According to PBEsol, WMo2Al (Fm-3m, no. 225) has a N(E) within ~0.4 eV of EF of 0.838 states/eV per atom.

At the HSE06 level, Nb_W in HfW4O12 (I4/mmm, no. 139) (substitution level 1/16) shows a N(E) within ~0.4 eV of EF of 0.223 states/eV per atom.